DFT (r2SCAN) gives argon at an interstitial site in ScAl₇N₈ (Cm) (alloy with ordered site occupancies) (remark: the spin is unsure; a lower state may be missing; the guest may have taken a host atom's site) a unpaired electrons (charge +3) of 1, a unpaired electrons (charge +2) of 0.0 and a local moment on the Ar atom (charge +3, in its PAW sphere) of 0.00 μB.